Computed values

Within PBEsol on r2SCAN+rVV10 geometries, a ferroelectric o-phase (Pca21) Hf0.5Zr0.5O2 (001) layer between two grounded Mo (110) contacts (8 cation planes thick, ordered alloy, bcc Mo strained to fit the film, abrupt single-domain model, polarization counted from cubic fluorite, with Sr in place of all the outermost cations and 1 O removed for each outermost cation at its top interface, polarized toward the top interface) (remark: the same calculation in HSE06 missed its lab check; the film became distorted at an interface) is found to have an EC − EF at the interface that the polarisation points away from of 1.66 eV, an electron injection barrier at the electrode to which the polarization points of 2.32 eV, a hole barrier Φh at the interface with negative bound polarization charge of 2.41 eV and a φBp at the interface where P points from the film into the electrode of 1.75 eV. Within RPBE on r2SCAN geometries, Au(Si) in TiSi2 (Cmcm) (the lowest of the inequivalent sites) (remark: not checked against measurements) is found to have a solution energy of Au relative to bulk Au and bulk Si of 0.18 eV.